Calculated properties

CsSrPS4 (space group Pnma); r2SCAN+rVV10; ρ_calc: 3.24 g/cm³; decomposition energy (negative if stable): -51 meV/atom; cohesive energy Ec: 4.07 eV atom⁻¹